First-principles data

Crystal & Space group & System & Functional & Remark & Result \\
\hline
4H-silicon carbide & - & tungsten-for-carbon substitution, 4H, W on the C(h) site, off-center (interstitial–vacancy-like), q = +3, 1 unpaired electron, 1×10²⁰ cm⁻³, no free-carrier scattering & r2SCAN + T-matrix and Boltzmann transport & this method missed its lab check on dopants that give free carriers; the defect's scattering is probably a little low; leaves out scattering by the defect's spin or reorientation & avg. phonon-defect relaxation rate 1/τ$_{def}$ (f = 2 THz) 9.4 ns⁻¹; avg. phonon-defect relaxation rate 1/τ$_{def}$ (f = 3 THz) 100 ns⁻¹; avg. phonon-defect relaxation rate 1/τ$_{def}$ (f = 4 THz) 250 ns⁻¹; avg. phonon-defect relaxation rate 1/τ$_{def}$ (f = 6 THz) 250 ns⁻¹; avg. phonon-defect relaxation rate 1/τ$_{def}$ (f = 8 THz) 240 ns⁻¹; avg. phonon-defect relaxation rate 1/τ$_{def}$ (f = 12 THz) 210 ns⁻¹ \\
indium gallium zinc oxide & R3m & lithium-for-gallium substitution, ordered host, 1×10²⁰ defects per cm³ in charge state -2, excluding free-carrier scattering & r2SCAN + T-matrix and Boltzmann transport & this method missed its lab check on dopants that give free carriers; the defect's scattering is probably a little low; the real, disordered material conducts heat much less well & avg. phonon-defect relaxation rate 1/τ$_{def}$ (f = 0.5 THz) 0.041 ns⁻¹; avg. phonon-defect relaxation rate 1/τ$_{def}$ (f = 1.5 THz) 4.3 ns⁻¹ \\
cubic boron arsenide & F$\bar{4}$3m & molybdenum in an interstitial position, neutral charge state, defect density 1×10²⁰ cm⁻³ & PBEsol (partly with r2SCAN force constants) + T-matrix and Boltzmann transport & the same calculation in r2SCAN missed its lab check; from a small supercell, whose images affect the defect strongly; the force constants are rough & avg. phonon-defect relaxation rate 1/τ$_{def}$ (f = 1.5 THz) 1.9 ns⁻¹; avg. phonon-defect relaxation rate 1/τ$_{def}$ (f = 2 THz) 8.6 ns⁻¹; avg. phonon-defect relaxation rate 1/τ$_{def}$ (f = 3 THz) 250 ns⁻¹; avg. phonon-defect relaxation rate 1/τ$_{def}$ (f = 4 THz) 150 ns⁻¹; avg. phonon-defect relaxation rate 1/τ$_{def}$ (f = 6 THz) 150 ns⁻¹; avg. phonon-defect relaxation rate 1/τ$_{def}$ (f = 8 THz) 99 ns⁻¹ \\
α-gallium nitride & - & lithium-for-gallium substitution, 1×10^20 uncharged defects per cm³, each with 2 unpaired electrons & r2SCAN + T-matrix and Boltzmann transport & this method missed its lab check; leaves out scattering by the defect's spin or reorientation; the change in the bonds probably reaches beyond the atoms calculated; sensitive to a small gap between the defect's levels & avg. phonon-defect relaxation rate 1/τ$_{def}$ (f = 1 THz) 0.35 ns⁻¹; avg. phonon-defect relaxation rate 1/τ$_{def}$ (f = 1.5 THz) 1.7 ns⁻¹; avg. phonon-defect relaxation rate 1/τ$_{def}$ (f = 2 THz) 4.9 ns⁻¹; avg. phonon-defect relaxation rate 1/τ$_{def}$ (f = 3 THz) 25 ns⁻¹; avg. phonon-defect relaxation rate 1/τ$_{def}$ (f = 4 THz) 81 ns⁻¹; avg. phonon-defect relaxation rate 1/τ$_{def}$ (f = 6 THz) 80 ns⁻¹ \\
cubic diamond (carbon) & - & substitutional lanthanum, charge state q = 0, spin S = 1/2, defect density 1×10²⁰ cm⁻³ & PBEsol (partly with r2SCAN force constants) + T-matrix and Boltzmann transport & the same calculation in r2SCAN missed its lab check; leaves out scattering by the defect's spin or reorientation; rough, as its electronic state depends on the k-points; the force constants are rough; sensitive to a small gap between the defect's levels & avg. phonon-defect relaxation rate 1/τ$_{def}$ (f = 4 THz) 630 ns⁻¹; avg. phonon-defect relaxation rate 1/τ$_{def}$ (f = 6 THz) 380 ns⁻¹; avg. phonon-defect relaxation rate 1/τ$_{def}$ (f = 8 THz) 59 ns⁻¹; avg. phonon-defect relaxation rate 1/τ$_{def}$ (f = 12 THz) 82 ns⁻¹; avg. phonon-defect relaxation rate 1/τ$_{def}$ (f = 16 THz) 160 ns⁻¹; avg. phonon-defect relaxation rate 1/τ$_{def}$ (f = 24 THz) 160 ns⁻¹ \\
zinc-blende GeSi & F$\bar{4}$3m & tungsten-for-silicon substitution, ordered cell, 1 × 10²⁰ defects per cm³, each with charge -1 and 1 unpaired spin, no phonon scattering by free carriers & r2SCAN + T-matrix and Boltzmann transport & this method missed its lab check on dopants that give free carriers; leaves out scattering by the defect's spin or reorientation; the real, disordered material conducts heat much less well; the force constants are rough; sensitive to a small gap between the defect's levels & avg. phonon-defect relaxation rate 1/τ$_{def}$ (f = 0.5 THz) 0.096 ns⁻¹; avg. phonon-defect relaxation rate 1/τ$_{def}$ (f = 1 THz) 1.7 ns⁻¹; avg. phonon-defect relaxation rate 1/τ$_{def}$ (f = 1.5 THz) 17 ns⁻¹; avg. phonon-defect relaxation rate 1/τ$_{def}$ (f = 2 THz) 230 ns⁻¹; avg. phonon-defect relaxation rate 1/τ$_{def}$ (f = 3 THz) 120 ns⁻¹; avg. phonon-defect relaxation rate 1/τ$_{def}$ (f = 4 THz) 86 ns⁻¹ \\
α-gallium oxide & - & arsenic-for-oxygen substitution, q = +5, As relaxed into a vacancy–As_i-like complex, phonon–electron scattering omitted, n$_{def}$ = 1 × 10^20 cm^-3 & HSE06 (partly with r2SCAN force constants) + T-matrix and Boltzmann transport & the same calculation in r2SCAN missed its lab check on dopants that give free carriers; the defect's scattering is probably a little low; rough, as a distortion around the defect is nearly unstable & avg. phonon-defect relaxation rate 1/τ$_{def}$ (f = 1.5 THz) 300 ns⁻¹; avg. phonon-defect relaxation rate 1/τ$_{def}$ (f = 2 THz) 190 ns⁻¹; avg. phonon-defect relaxation rate 1/τ$_{def}$ (f = 3 THz) 350 ns⁻¹; avg. phonon-defect relaxation rate 1/τ$_{def}$ (f = 4 THz) 260 ns⁻¹; avg. phonon-defect relaxation rate 1/τ$_{def}$ (f = 6 THz) 270 ns⁻¹; avg. phonon-defect relaxation rate 1/τ$_{def}$ (f = 8 THz) 280 ns⁻¹ \\
wurtzite aluminum nitride & P6$_3$mc & carbon-for-nitrogen substitution, q = +5, C relaxed into a vacancy–C_i-like complex, phonon–electron scattering omitted, n$_{def}$ = 1 × 10^20 cm^-3 & PBEsol (partly with r2SCAN force constants) + T-matrix and Boltzmann transport & the same calculation in r2SCAN missed its lab check on dopants that give free carriers; the defect's scattering is probably a little low & avg. phonon-defect relaxation rate 1/τ$_{def}$ (f = 2 THz) 3.9 ns⁻¹; avg. phonon-defect relaxation rate 1/τ$_{def}$ (f = 3 THz) 25 ns⁻¹; avg. phonon-defect relaxation rate 1/τ$_{def}$ (f = 4 THz) 120 ns⁻¹; avg. phonon-defect relaxation rate 1/τ$_{def}$ (f = 6 THz) 410 ns⁻¹; avg. phonon-defect relaxation rate 1/τ$_{def}$ (f = 8 THz) 300 ns⁻¹; avg. phonon-defect relaxation rate 1/τ$_{def}$ (f = 12 THz) 240 ns⁻¹ \\
zinc-blende gallium arsenide & F$\bar{4}$3m & zirconium-for-gallium substitution, charge state q = 0, spin S = 1/2, defect density 1×10²⁰ cm⁻³ & r2SCAN + T-matrix and Boltzmann transport & this method missed its lab check; leaves out scattering by the defect's spin or reorientation & avg. phonon-defect relaxation rate 1/τ$_{def}$ (f = 0.5 THz) 90 ns⁻¹; avg. phonon-defect relaxation rate 1/τ$_{def}$ (f = 1 THz) 57 ns⁻¹; avg. phonon-defect relaxation rate 1/τ$_{def}$ (f = 1.5 THz) 81 ns⁻¹; avg. phonon-defect relaxation rate 1/τ$_{def}$ (f = 2 THz) 100 ns⁻¹; avg. phonon-defect relaxation rate 1/τ$_{def}$ (f = 3 THz) 53 ns⁻¹; avg. phonon-defect relaxation rate 1/τ$_{def}$ (f = 4 THz) 5.2 ns⁻¹ \\